{"formula": "TaTi₂SnSe₈", "sg": "P2/m, No. 10", "case": "neutral Li at an interstitial site (Liᵢ), 24-atom supercell", "xc": "optB88-vdW", "density of states within about 0.4 eV of the Fermi level [states/eV per atom]": 0.382}
{"formula": "TaSiC2", "sg": "P3m1", "xc": "optB88-vdW", "density of states within about 0.4 eV of the Fermi level [states/eV per atom]": 0.411}
{"formula": "TiSSe", "case": "two-dimensional structure", "xc": "LDA (VWN)", "density of states within about 0.4 eV of the Fermi level [states/eV per atom]": 0.269}
{"formula": "full-Heusler MnNi₂Sb", "case": "Pd on the Ni site (PdNi), 1/16 substitution", "xc": "LAK", "density of states within about 0.4 eV of the Fermi level [states/eV per atom]": 0.455, "spin polarisation near the Fermi level [%]": -16.97, "net spin moment of the cell [μB]": 35.16, "largest spin moment on one atom [μB]": 3.914}
{"formula": "HfSn2", "sg": "P6222", "case": "Ti substituting for Hf, 16.7% Ti", "xc": "DFT-PBEsol", "density of states within about 0.4 eV of the Fermi level [states/eV per atom]": 0.441}
{"formula": "Li₉Al₄", "sg": "P1̄, No. 2", "case": "Ga on the Al site (GaAl) (site 1 of 2), 1/8 substitution", "xc": "DFT-PBEsol", "density of states within about 0.4 eV of the Fermi level [states/eV per atom]": 0.260}
{"formula": "orthorhombic palladium monogermanide", "case": "(010) surface plane, d_slab = 3.5 Å", "xc": "DFT-PBEsol", "density of states within about 0.4 eV of the Fermi level [states/eV per atom]": 0.572}
{"formula": "HfTi2N3", "sg": "P-3m1", "xc": "DFT-PBE", "density of states within about 0.4 eV of the Fermi level [states/eV per atom]": 0.362}
{"formula": "RuPdSi₄", "sg": "R3̄m, No. 166", "case": "neutral Si antisite on the Pd site (SiPd), 24-atom supercell", "xc": "DFT-PBEsol", "density of states within about 0.4 eV of the Fermi level [states/eV per atom]": 0.362}
{"formula": "TiNbC₂", "sg": "P4/mmm, No. 123", "case": "neutral Ti vacancy (VTi), 32-atom supercell", "xc": "DFT-PBEsol", "density of states within about 0.4 eV of the Fermi level [states/eV per atom]": 0.283}
{"formula": "Mn₆Ni₁₆P₇", "sg": "Fm3̄m, No. 225", "case": "C on the P site (CP) (site 1 of 2), 1/7 substitution", "xc": "DFT-PBEsol", "density of states within about 0.4 eV of the Fermi level [states/eV per atom]": 0.561, "spin polarisation near the Fermi level [%]": -9.14, "net spin moment of the cell [μB]": 22.92, "largest spin moment on one atom [μB]": 3.370}
{"formula": "Bi4P4TeS5", "sg": "P2/m", "xc": "DFT-PBE", "density of states within about 0.4 eV of the Fermi level [states/eV per atom]": 0.345}
{"formula": "SrTiNi₂Sb₂", "sg": "R3m, No. 160", "case": "neutral Sr vacancy (VSr), 24-atom supercell", "xc": "vdW-DF-cx", "remark": "doubtful: the average over energy may be far from the value at the Fermi level itself, and can even change the other way", "density of states within about 0.4 eV of the Fermi level [states/eV per atom]": 0.308}
{"formula": "SnGe₂", "sg": "P3̄m1, No. 164", "xc": "DFT (LDA)", "remark": "doubtful", "density of states within about 0.4 eV of the Fermi level [states/eV per atom]": 0.148}
{"formula": "ordered PtGe₀.₂₅Si₀.₇₅", "sg": "Pm, No. 6", "xc": "DFT-PBE", "density of states within about 0.4 eV of the Fermi level [states/eV per atom]": 0.266}
{"formula": "MnNiP", "sg": "Pnma", "xc": "DFT-PBE", "density of states within about 0.4 eV of the Fermi level [states/eV per atom]": 0.617, "spin polarisation near the Fermi level [%]": -48.70, "largest spin moment on one atom [μB]": 1.973}